## O4Rb3Ta (space group No. 2)
r2SCAN+rVV10 results
lowest optical phonon frequency at Γ: 30 1/cm
highest optical phonon frequency for q → 0 including the nonanalytic term: 851 1/cm

## BeO3Th (space group No. 11)
r2SCAN+rVV10 results
enthalpy of formation: -3.52 eV/atom

## B2 InY
DFT (PBEsol) results
square-wire resistivity ρ (w = 8 nm, T = 300 K): 53.7 μΩ·cm

## Al10Au3Pt2 (space group No. 71)
DFT (r2SCAN) results
net magnetization: 0.00 μB/atom

## B4NbZr (space group No. 191)
phonons alone in r2SCAN, at 300 K results
electron mean free path λ at 300 K (r2SCAN): 15.0 nm

## thallium iodide (TlI) (space group No. 63)
r2SCAN, of the electrons alone, at long wavelengths results
optical index n: 2.437
n_max − n_min: 0.103
experimental value: refractive index 2.78 (at 589 nm, 298 K)

## lithium zinc antimonide (LiZnSb) (space group No. 216)
an optimally tuned hybrid with spin-orbit coupling results
computed band gap E_g: 0.82 eV

## TaI2Cl2 (space group Immm)
hybrid DFT (HSE06) results
computed minimum direct band gap: 2.01 eV

## NaCl-type gallium telluride
DFT (r2SCAN) results
net magnetization: 0.00 μB/atom

## AcKSe4Si (space group No. 4)
r2SCAN+rVV10 results
conduction-band density of states effective mass: 1.20 mₑ
electron effective mass in the lightest direction: 0.48 mₑ
electron effective mass in the heaviest direction: 4.45 mₑ
interband spacing to the next-higher band at the electron band edge: 0.49 eV
hole density-of-states effective mass: 2.61 mₑ
smallest principal effective mass of holes: 0.22 mₑ

## GaInO7Zn4 (space group No. 194)
r2SCAN+rVV10 results
enthalpy of formation: -1.81 eV/atom

## Heusler InPd2Sc, wavelength: 633, thickness: 10
PBEsol, from the optical spectrum results
ω_p,intra: 5.76 eV

## AgAl2 (space group No. 139), wavelength: 4000, thickness: 10
DFT (PBEsol) results
CIELAB yellow-blue coordinate b*: -2
C* value in CIELAB colour space: 3
solar absorptance of a flat surface: 15 %
light transmittance τ_v of a layer of thickness 10 nm under daylight illumination: 14 %
width of the hyperbolic energy window: 0.00 eV
reflectance contrast between polarisations at 4000 nm: 0 points

## NaZn2ScS4 (space group P-3m1)
DFT (r2SCAN) results
enthalpy of formation: -1.46 eV/atom

## Ga2O6U (space group No. 162)
DFT (r2SCAN) results
computed band gap E_g: 1.70 eV

## Cu2ZnB2Se5 (space group C2)
hybrid DFT (HSE06) results
computed band gap E_g: 2.52 eV

## ordered Ba0.5Sr0.5Cu2Ga (space group No. 166)
r2SCAN+rVV10 results
transport spin polarisation P_t (negative for minority spin): 0.0 %
rms Fermi velocity: 7.59 10⁵ m/s
min. plasma freq. over all directions: 2.16 eV
resistivity–MFP product: 14.5 10⁻¹⁶ Ω m²
resistivity × electron MFP, best axis: 10.5 10⁻¹⁶ Ω m²
product of bulk resistivity and mean free path along the least favourable axis: 56.9 10⁻¹⁶ Ω m²

## Zr3B4 (space group Immm)
DFT (r2SCAN) results
remark: the magnetic order is undecided
maximum atomic magnetic moment μ_max: 0.05 μB
saturation magnetic polarisation J_s: 0.03 T
absolute spin polarisation at the Fermi level: 30 %
ferromagnetic stabilization energy relative to the lowest competing magnetic order: 1 meV per magnetic atom

## Rb2AgScF6 (space group R-3)
r2SCAN+rVV10 results
net magnetization: 0.00 μB/atom

## NbCoSn (space group F-43m), element: Sn
PBEsol, harmonic results
minimum PBEsol ω_opt at Γ (< 0 if imaginary): 212 1/cm
highest Γ-point phonon frequency without LO-TO splitting (PBEsol): 258 1/cm
PBEsol-calculated frequency of the lowest-lying cell-doubling phonon (negative for an unstable mode): 100 1/cm
most negative imaginary-mode wavenumber calculated with the PBEsol functional (0 if none): 0 1/cm
highest phonon frequency calculated with PBEsol: 314 1/cm
centroid of the PBEsol phonon density of states: 196 1/cm

## CuS (space group R-3m)
r2SCAN+rVV10 results
largest principal plasma frequency: 4.75 eV
plasma frequency anisotropy (ω_p,max − ω_p,min): 3.07 eV

## arsenic trifluoride (AsF3) (space group No. 33)
DFT (r2SCAN) results
maximum thickness-shear mode (TSM) coupling k²: 9.1 %

## BiGaO3 (space group No. 99)
DFT (r2SCAN) results
crystallographic density D_x: 8.43 g/cm^3
ΔE vs. competing phases: 32 meV per atom
E_coh per atom: 4.36 eV/atom

## Mg3GaSb3 (space group P2/m)
DFT (r2SCAN) results
crystallographic density D_x: 4.07 g/cm^3
E_coh per atom: 2.59 eV/atom

## BaSn2 (space group P-3m1)
DFT (r2SCAN) results
net magnetization: 0.00 μB/atom

## CoK6Se4 (space group No. 186)
r2SCAN+rVV10 results
enthalpy of formation: -1.16 eV/atom

## CrCuB (space group Cmcm)
DFT (r2SCAN) results
mean atomic volume: 9.7 Å³/atom

## Ca2N2NbO (space group No. 164)
r2SCAN+rVV10 results
crystallographic density D_x: 4.83 g/cm^3
ΔE vs. competing phases: 33 meV per atom
E_coh per atom: 5.97 eV/atom
D(E_F): 0.29 per eV per atom

## MoSi2-type PdTi2
anisotropic Eliashberg theory in PBEsol results
superconducting transition temperature from anisotropic Eliashberg theory: 0.0 K

## LiRuSn4 (space group No. 140)
r2SCAN, for the best-conducting or the mean polarisation results
lowest plasmon energy ħω_p (highest-conductivity or averaged polarization): 14.67 eV

## LiPb2 (space group I41/amd)
DFT (r2SCAN) results
net magnetization: 0.00 μB/atom

## lutetium molybdate (Lu2Mo3O12) (space group No. 60)
hybrid DFT (HSE06) results
computed minimum direct band gap: 5.55 eV